First-principles data

The reaction Hf-O + H2 → Hf-H + H-O of one molecule with one Hf-O bond in HfO2 glass (at the transition state for one representative 2.2 Å Hf–O bond, attacked Hf coordinated by 8 O, leaving O by 3 Hf at 103° and 144° to that bond) was studied in r2SCAN+rVV10 (remark: a learned potential made the glass; other bonds change too; the attacked bond doesn't fully break; a higher saddle may lie on the way), where its Bader atomic charge Q of the attacked hafnium centre equals 2.64 e, its net atomic charge of the leaving O from Bader analysis equals -1.29 e, its AIM charge on the attacking hydrogen atom from the reactant molecule equals -0.47 e and its q_Bader(transferred H) equals 0.44 e.
The reaction Hf-O + H2O → Hf-OH + H-O of one molecule with one Hf-O bond in Hf2Si2O5N2 glass (at one 1.89 Å bond picked as typical, with the attacked Hf bonded to 3 O and 2 N, and the leaving O to 1 Si and 1 Hf at an angle of 157° to the bond, with the molecule beside it, before it reacts) was studied in r2SCAN+rVV10 (remark: a learned potential made the glass), where its Bader atomic charge Q of the attacked hafnium centre equals 2.57 e, its net atomic charge of the leaving O from Bader analysis equals -1.45 e, its net atomic charge of the molecule's O from Bader analysis equals -1.26 e and its q_Bader(transferred H) equals 0.64 e.
The reaction Hf-O + H2 → Hf-H + H-O of one molecule with one Hf-O bond in amorphous HfSiO4 (at one 2.1 Å bond picked for a low transition state, with the attacked Hf bonded to 5 O, and the leaving O to 3 Hf at angles of 97° and 108° to the bond, before the molecule comes) was studied in r2SCAN+rVV10 (remark: a learned potential made the glass), where its Bader atomic charge Q of the attacked hafnium centre equals 2.61 e and its net atomic charge of the leaving O from Bader analysis equals -1.28 e.